Computed values

[r²SCAN] Al3N2Sb [Immm]: calculated band gap = 0.00 eV
[r²SCAN] MgCu2SiS4 [Pmn2_1], under biaxial strain of +1.5% in the (100) plane: hole mass (harmonic mean over directions) = 0.958 m_e, energy relative to the unstrained cell = 3.047 meV/atom, mean in-plane stress, positive in tension = 1.881 GPa